{"compound": "PtInAl", "space_group": "F4̄3m, No. 216", "system": "+1.2% equibiaxial strain in (001)", "method": "DFT (LDA)", "remark": "without LO-TO splitting", "highest optical phonon frequency at Γ [cm^-1]": 237}
{"compound": "TaZrN2", "space_group": "P-6m2", "method": "PET-OMat-S (machine-learned potential)", "remark": "without LO-TO splitting", "highest optical phonon frequency at Γ [cm^-1]": 551}